crystal, system, theory, remark, solution energy (taking up corundum and HF and giving off monoclinic HfO2 and H2O) [eV per Al]
isolated slab with 6 metal-atom layers built from bulk P21/c HfO2 in the (001) orientation, "2×1, no adsorbates, 1 Al_Hf + 1 F_O / 53 Å², dopants in the outermost cation layer", one-shot HSE06 on r²SCAN+rVV10 orbitals and geometries, not checked against measurements; includes a lasting rearrangement of the host, -1.739